Formula & System & Functional & Remark & Result \\
\hline
indium gallium oxide (amorphous, 1 In per 2 Ga) & O atom (bonded to 1 In and 2 Ga; 3.31 Å from the defect) at an O vacancy (charge +2; the missing O was bonded to 1 In and 2 Ga; nearest metals In at 2.1 Å, Ga at 2.2 Å, Ga at 2.4 Å, Ga at 3.0 Å and Ga at 3.7 Å) & LAK on r2SCAN geometries & such values missed their lab check; a learned potential made the glass; includes a lasting rearrangement of the glass & ¹⁷O quadrupole coupling constant (C_Q) 4.31 MHz \\
amorphous In-Zn oxide (In:Zn = 5:1) & O atom (neighbours In at 2.18 Å (which has 6 O), In at 2.19 Å (5 O), In at 2.21 Å (5 O), In at 2.36 Å (5 O); 3.35 Å from the defect) at an O vacancy holding one H (charge +1; as H on metal; the missing O was bonded to 1 In and 2 Zn; nearest metals Zn at 1.8 Å, Zn at 1.9 Å, In at 2.0 Å, In at 3.2 Å and In at 3.7 Å) & LAK on r2SCAN geometries & such values missed their lab check; a learned potential made the glass; the sign means little, as η is near 1 & ¹⁷O quadrupole coupling constant (C_Q) 1.76 MHz; quadrupolar asymmetry 0.98 \\
amorphous In-Ga oxide (In:Ga = 2:1) & O atom (bonded to 1 In and 2 Ga at 1.85 to 2.14 Å), defect-free, quenched sample 3 & r2SCAN & such values missed their lab check; a learned potential made the glass & ¹⁷O quadrupole coupling constant (C_Q) -2.85 MHz; quadrupolar asymmetry 0.74 \\
amorphous mixed oxide of indium, gallium and zinc in the atomic proportions 3:2:1 & O atom (bonded to 2 In and 1 Ga at 1.85 to 2.15 Å), defect-free, quenched sample 6 & HSE06 on r2SCAN geometries & such values missed their lab check; a learned potential made the glass & ¹⁷O quadrupole coupling constant (C_Q) 5.58 MHz \\
amorphous mixed oxide of indium, gallium and zinc in the atomic proportions 1:3:6 & O atom (bonded to 1 In and 3 Zn; 2.76 Å from the defect) at an O vacancy holding one H (charge -1; as H on metal; the missing O was bonded to 1 Ga and 3 Zn; nearest metals Zn at 1.9 Å, Zn at 2.0 Å, Ga at 2.1 Å, Zn at 2.7 Å and Ga at 2.8 Å) & HSE06 on r2SCAN geometries & such values missed their lab check; a learned potential made the glass; metals trap two of the electrons, and in HSE06 such forms are almost never as stable as charge +1 & ¹⁷O quadrupole coupling constant (C_Q) -0.99 MHz \\
gallium zinc oxide (amorphous, 5 Ga per 1 Zn) & O atom (bonded to 3 Ga; 3.41 Å from the defect) at an O vacancy (charge 0; the missing O was bonded to 3 Ga; nearest metals Ga at 1.5 Å, Ga at 1.6 Å, Ga at 2.8 Å, Ga at 3.1 Å and Ga at 3.7 Å) & LAK on r2SCAN geometries & such values missed their lab check; a learned potential made the glass & ¹⁷O quadrupole coupling constant (C_Q) 4.31 MHz \\
amorphous In-Ga-Zn oxide (In:Ga:Zn = 2:3:1) & O atom (bonded to 3 In and 1 Ga; 2.34 Å from the defect) at an O vacancy (charge 0; the missing O was bonded to 2 In and 1 Ga; nearest metals Ga at 1.5 Å, In at 2.4 Å, In at 2.5 Å, Zn at 2.9 Å and Ga at 2.9 Å) & LAK on r2SCAN geometries & such values missed their lab check; a learned potential made the glass & ¹⁷O quadrupole coupling constant (C_Q) -3.32 MHz \\
indium zinc oxide (amorphous, 1 In per 3 Zn) & O atom (bonded to 2 In and 2 Zn at 1.95 to 2.21 Å), defect-free, quenched sample 5 & HSE06 on r2SCAN geometries & such values missed their lab check; a learned potential made the glass & ¹⁷O quadrupole coupling constant (C_Q) 2.49 MHz \\